Relaxed structures from a DFT study of the aqueous cleavage of the Si-H bond of Si(OH)3-H by water (helped by NH3); 3 further explicit waters

They can include metastable forms and fragments. Learned potentials proposed many of the starting structures.

The reactants' complex (15 H, 1 N, 7 O and 1 Si atoms, singlet), relaxed in B3LYP-D4 in a continuum of water:
24
pbc="F F F"
O -0.72 1.188 -2.057
Si -0.402 -0.379 -1.621
O 1.228 -0.395 -1.242
O -1.302 -0.923 -0.42
H -0.591 -1.144 -2.878
O -0.442 -2.829 1.156
N -1.881 0.827 1.465
O 2.147 1.73 0.224
O -0.325 2.851 0.148
O 2.073 -2.567 0.171
H -0.641 1.869 -1.349
H 1.567 -1.199 -0.767
H 1.881 0.957 -0.334
H -0.908 -3.645 0.923
H -0.811 -2.122 0.533
H -1.393 1.697 1.174
H -2.886 1.006 1.544
H -1.525 0.525 2.377
H 2.832 2.188 -0.287
H -1.681 0.07 0.708
H 0.629 2.59 0.235
H -0.342 3.819 0.124
H 1.189 -2.793 0.563
H 2.304 -3.322 -0.391

The products' complex (15 H, 1 N, 7 O and 1 Si atoms, singlet), relaxed in B3LYP-D4 in a continuum of water:
24
pbc="F F F"
O 1.719 -1.04 2.427
Si 0.846 -0.473 1.138
O -0.243 -1.656 0.665
O 2.032 -0.367 -0.007
H 1.558 -4.259 0.196
O 0.816 0.893 -2.18
N -2.442 0.939 0.421
O 0.357 2.83 -0.342
O 0.02 0.857 1.387
O -1.448 -0.722 -1.755
H 1.241 -1.15 3.262
H 0.124 -2.546 0.552
H 1.738 0.024 -0.86
H 1.24 1.168 -3.007
H 0.671 1.72 -1.65
H -2.738 1.902 0.238
H -2.338 0.426 -0.476
H -3.149 0.476 1.001
H 1.142 3.35 -0.115
H 0.285 2.125 0.372
H 1.811 -4.04 0.881
H -1.472 0.921 0.902
H -0.703 -0.153 -2.049
H -1.067 -1.222 -1.003

An intermediate (15 H, 1 N, 7 O and 1 Si atoms, singlet), relaxed in B3LYP-D4 in a continuum of water:
24
pbc="F F F"
O -1.898 -0.306 -0.339
Si -0.946 -1.791 -0.287
O -0.008 -1.25 -1.621
O -0.473 -1.333 1.299
H -0.107 -3.081 -0.179
O -2.362 -2.69 -0.605
N 0.643 1.16 1.874
O -1.058 2.205 -0.133
O 2.959 1.212 0.203
O 1.048 1.275 -1.742
H -2.509 -0.299 -1.088
H 0.664 -1.9 -1.875
H 0.112 -1.999 1.688
H -2.173 -3.637 -0.672
H 0.718 1.406 2.864
H 0.023 1.824 1.374
H 0.224 0.204 1.756
H 1.58 1.176 1.416
H -1.437 1.279 -0.209
H -1.794 2.816 -0.282
H 2.335 1.214 -0.571
H 3.426 0.365 0.148
H 0.678 0.356 -1.737
H 0.354 1.794 -1.283

An intermediate (15 H, 1 N, 7 O and 1 Si atoms, singlet), relaxed in B3LYP-D4 in a continuum of water:
24
pbc="F F F"
O -1.609 2.017 -2.539
Si -0.588 1.18 -1.574
O 0.802 0.821 -2.345
O -0.342 2.182 -0.303
H 2.377 -0.403 -0.951
O -1.338 -0.21 -1.093
N 0.081 -0.888 2.136
O 0.571 -2.027 -0.429
O 1.798 1.055 0.987
O -2.53 0.008 1.409
H -2.034 1.552 -3.274
H 1.504 0.303 -1.803
H 0.429 1.927 0.261
H -0.731 -0.974 -0.902
H 0.736 -0.099 1.955
H -0.904 -0.557 2.044
H 0.243 -1.288 3.065
H 0.253 -1.594 1.395
H 0.689 -2.862 -0.907
H 1.375 -1.455 -0.661
H 2.564 1.558 1.305
H 2.139 0.473 0.231
H -2.25 -0.075 0.468
H -3.238 -0.644 1.523
